Calculated properties

Calculations on Pd on 2-plane MgS on InP(110) with r2SCAN yield an electron barrier of 1.02 eV.
With r²SCAN, we obtain for the (001) surface of LuCoIr2B2 (space group Cmmm) (no spin) a surface energy of 2.48 J/m².
With HSE06, we obtain for TlGeCl7 (space group P-3, trigonal) a theoretical least direct gap of 3.71 eV.
With GGA-PBE, we obtain for the (101) facet of Ta-W compound TaW (space group P4/nmm, tetragonal) a surface energy of 3.19 J/m².